Co$_2$NiCu$_2$ [R$\bar{3}$m], (10$\bar{1}$1) facet, t$_{film}$ = 8.5 Å
functional: DFT (PBEsol)
work function: 4.65 eV

ordered GaTe$_{0.25}$Se$_{0.75}$ [Pmn2$_1$], Ge incorporated on the Ga sublattice (site 3 of 4), site fraction 1/16
functional: HSE06+D3(BJ)
substitution energy: 1.89 eV

Sb4In2SeS7Cl2 [P1]
functional: PET-OMAD-S (machine-learned potential)
volume: 22.2 Å³/atom

NaBTiO$_4$ [I$\bar{4}$]
functional: MACE-MPA-0 (machine-learned potential)
bulk modulus: 55 GPa

K$_5$AuO$_2$Te [P4/mmm]
functional: MACE-MPA-0 (machine-learned potential)
formation energy: -1.14 eV/atom

BaCaZn, (110) film, roughly 11 Å in thickness, outermost Ba sites occupied by La
functional: hybrid DFT (HSE06)
density of states within about 0.2 eV of the Fermi level: 0.836 states/eV per atom

MgAl$_2$O$_4$ spinel [Fd$\bar{3}$m], Cu incorporated on the Mg sublattice, 25% Cu-doped
functional: HLE17
net spin moment of the cell: 0.999 μB
largest spin moment on one atom: 0.614 μB

Y$_4$Ru$_2$Ag [R$\bar{3}$m]
functional: DFT (r2SCAN)
density of states within about 0.2 eV of the Fermi level: 0.484 states/eV per atom